{"compound": "Hf1 O4 Zr1", "space_group": "No. 65", "system": "Na_Zr", "method": "HSE06", "Na dopant offset from the lattice site at q = +1 [Å]": 0.27}